Compound	Symmetry	Functional	Formation energy [eV/atom]
MnNi3Ti2O8	R-3m	PBEsol	-1.82